Crystal  Space group  Functional  Shear modulus μ [GPa]  Young's modulus of elasticity [GPa]  expt.
Mn7GeN2  P4/mmm  r2SCAN  65  163  -
Mn5Fe  No. 123  r2SCAN  54  133  -
α-WO3  No. 129  r2SCAN  97  244  -
Dy2Ni2Cu  Immm  r2SCAN  27  76  -
Ba2Ga3Ge  No. 69  r2SCAN+rVV10  39  92  -
LuGaO3  No. 194  r2SCAN  84  220  -
smithsonite (ZnCO3)  R-3c  r2SCAN  58  153  -
gray As  R-3m  r2SCAN+D4  26  64  Young's modulus = 75.8 GPa
InClF2  No. 136  r2SCAN+rVV10  23  58  -
Lu2In  No. 194  r2SCAN+rVV10  38  96  -
Sc3AlC3  No. 51  r2SCAN+rVV10  67  166  -
Gd3Al  No. 221  r2SCAN  33  82  -
Y15WO18(O2)7  Cm  r2SCAN  54  145  -
Sc3TaN4  No. 194  r2SCAN+rVV10  193  463  -
Sc5As4Se  Immm  r2SCAN  63  154  -
Y2PI2  No. 166  r2SCAN+rVV10  19  47  -
ZrTaP  No. 62  r2SCAN  110  276  -
Sr3CdV12O32  No. 12  r2SCAN+U  36  90  -
MAX-phase Nb2GeC  -  r2SCAN  108  276  -
AgAuTe4  No. 13  r2SCAN  18  46  -
Sr8Cr7O28(SO4)  No. 1  r2SCAN  29  75  -
MnCu8  I4/mmm  r2SCAN  55  147  -
Li16Mn7MoTe8O48  No. 146  r2SCAN+U  113  271  -
CaHfRh4Si4  No. 123  r2SCAN  92  232  -